First-principles data

PET-MAD-S 1.6 (machine-learned potential) predicts that CuGaSTe (R3m, #160) (-2% uniaxial strain along [0001]) has a strain energy per atom of 2.586 meV/atom and an applied uniaxial stress (σ > 0 for tension) of -1.824 GPa.